[DFT (PBEsol)] MnCoNi6 in Pmm2, under uniaxial strain of +2% in the [010] direction: lattice constant a = 3.994 Å, lattice constant b = 5.034 Å, lattice constant c = 4.253 Å, density = 9.049 g/cm³, mean distance to the nearest neighbour = 2.451 Å, shortest distance from Ni to its first shell of neighbours = 2.447 Å